Calculations on MnPtAs [P42/mmc, no. 131] (using the MnPtSb cell parameters) with rev-vdW-DF2 yield a D(E) averaged from about 0.2 eV below to about 0.2 eV above EF of 0.475 states/eV per atom, an electron spin polarization in an energy window around EF of -14.70 % and a maximum local spin moment of 4.078 μ_B.